Computed values

1. LaAgO3 in R-3c: r2SCAN+rVV10 (remark: the magnetic order is undecided) magnetic moment per atom 0.0 μB/atom
2. Ga2S3 in R-3m: r2SCAN+rVV10 magnetic moment per atom 0.0 μB/atom
3. pyrite-type RuO2: DFT-r2SCAN magnetic moment per atom 0.0 μB/atom
4. Cu2MgSnTe4 in I-42m, tetragonal: HSE06+D3 magnetic moment per atom 0.0 μB/atom
5. HfMnIr2 in P4/mmm, tetragonal: DFT-r2SCAN magnetic moment per atom 0.0 μB/atom
6. LiAl7Ti8N16 in P-1: DFT-r2SCAN magnetic moment per atom 0.0 μB/atom
7. NbCoRu in Imma, orthorhombic: DFT-r2SCAN magnetic moment per atom 0.6 μB/atom
8. ScMo7(P2O7)8 in P-1: r2SCAN+U (remark: the magnetic order is undecided) magnetic moment per atom 0.2 μB/atom
9. Sr2Bi2O5 in P21/m: DFT-HSE06 magnetic moment per atom 0.0 μB/atom
10. Sr6ZnHf(BO3)6 in R-3: DFT-r2SCAN magnetic moment per atom 0.0 μB/atom
11. Mg2HgSe3 in Cc: HSEsol magnetic moment per atom 0.0 μB/atom
12. Co2PdNb4Se12 in C2/m, monoclinic: r2SCAN+rVV10 magnetic moment per atom 0.0 μB/atom